1. free-standing (100) film of 2 cation layers cut from body-centred tetragonal (P42/mnm) AlN, Miller indices referred to a 5.3 × 5.3 × 3.1 Å cell, clean surface: HSE06 on r2SCAN+rVV10 geometries (remark: not checked against measurements) energy of the crystal that it was cut from relative to the bulk wurtzite (P63mc) phase 66.8 meV per cation